Calculated properties

Within r2SCAN, K2RhCl2F4 (space group #139) is found to have a m$_e$* of 20.00 m0.
Within r2SCAN+rVV10, Fr2AgCl7 (space group I4/mmm) is found to have a m$_e$* of 0.58 m0.
LiCa$_2$InGe$_2$ (space group Pnma, orthorhombic) was studied in r2SCAN, where its m$_e$* equals 0.31 m0.
LiZnBO3 (space group P-1) was studied in r2SCAN, where its m$_e$* equals 0.51 m0.
Cs$_2$KMnF$_6$ (space group I4/mmm, tetragonal) was studied in r2SCAN+U, where its m$_e$* equals 6.00 m0.
Within r2SCAN, Sr$_2$AuO$_2$Cl (space group R-3m, rhombohedral) is found to have a m$_e$* of 0.71 m0.
C$_{22}$H$_{32}$N$_6$O$_6$ (space group P-1, triclinic) was studied in r2SCAN+rVV10, where its m$_e$* equals 15.00 m0.
NiScAlO$_4$ (space group Imma, orthorhombic) was studied in r2SCAN+U, where its m$_e$* equals 1.70 m0.
HgSnCl$_4$ (space group C2/c, monoclinic) was studied in r2SCAN+rVV10, where its m$_e$* equals 0.75 m0.
Sn(HF2)F3 (space group C2/c) was studied in r2SCAN+rVV10, where its m$_e$* equals 0.68 m0.
Within r2SCAN+rVV10, Tl$_3$IBrF (space group P2$_1$/m, monoclinic) is found to have a m$_e$* of 0.58 m0.
Li$_2$GeVO$_5$ (space group P4/nmm, tetragonal) was studied in r2SCAN+U, where its m$_e$* equals 3.50 m0.
Within r2SCAN, KNO$_3$ (potassium nitrate) (space group R3m, rhombohedral) is found to have a m$_e$* of 2.90 m0.
CaBi$_2$GaO$_6$ (space group R3, rhombohedral) was studied in r2SCAN, where its m$_e$* equals 1.80 m0.
SrYbH$_2$Cl$_2$ (space group P4mm, tetragonal) was studied in r2SCAN, where its m$_e$* equals 0.57 m0.
La$_3$AuGeS$_7$ (space group P6$_3$, hexagonal) was studied in r2SCAN, where its m$_e$* equals 1.10 m0.
Ba$_2$GaUO$_6$ (space group Fm-3m, cubic) was studied in r2SCAN+U, where its m$_e$* equals 2.60 m0.
Within r2SCAN, CsH$_3$ (space group Cmcm, orthorhombic) is found to have a m$_e$* of 0.73 m0.
Within r2SCAN+rVV10, C$_6$H$_9$N$_3$O$_2$ (space group P2$_1$, monoclinic) is found to have a m$_e$* of 4.10 m0.
Na$_2$BaMg(PO$_4$)$_2$ (space group P-3, trigonal) was studied in r2SCAN, where its m$_e$* equals 0.47 m0.
Within r2SCAN+rVV10, RbTlS$_5$ (space group Cm, monoclinic) is found to have a m$_e$* of 1.10 m0.
Na$_2$InCl$_5$ (space group Cmcm, orthorhombic) was studied in r2SCAN+rVV10, where its m$_e$* equals 0.68 m0.
RbK2ScV2O8 (space group P-3m1) was studied in r2SCAN, where its m$_e$* equals 1.60 m0.
C12H11NO7 (space group P-1) was studied in r2SCAN+rVV10, where its m$_e$* equals 13.00 m0.
Tl$_3$Ca$_2$TaS$_6$ (space group C2/m, monoclinic) was studied in r2SCAN+rVV10, where its m$_e$* equals 0.99 m0.
CrRhCl6 (space group C2) was studied in r2SCAN+U+rVV10, where its m$_e$* equals 3.90 m0.
CsGaVF$_6$ (space group P312, trigonal) was studied in r2SCAN+U, where its m$_e$* equals 0.60 m0.
Within r2SCAN+rVV10, Cs$_2$PbMgBr$_6$ (space group Fm-3m, cubic) is found to have a m$_e$* of 0.37 m0.
Within r2SCAN+rVV10, YCuMgTe$_3$ (space group P2$_1$/m, monoclinic) is found to have a m$_e$* of 0.34 m0.
C$_{15}$H$_{18}$N$_4$O$_2$ (space group P-1, triclinic) was studied in r2SCAN+rVV10, where its m$_e$* equals 8.60 m0.
Within r2SCAN, CsSi$_2$BO$_6$ (space group I4$_1$/acd, tetragonal) is found to have a m$_e$* of 0.48 m0.
Within r2SCAN+rVV10, Zn$_2$AsAt (space group I-42d, tetragonal) is found to have a m$_e$* of 0.09 m0.